AuLa3O6 in P2/m | GW (G0W0 from r2SCAN) | calculated lowest direct bandgap 3.652 eV
Si10H16O5 in P1, at p = 2 GPa | HSE06+D3 | calculated lowest direct bandgap 4.168 eV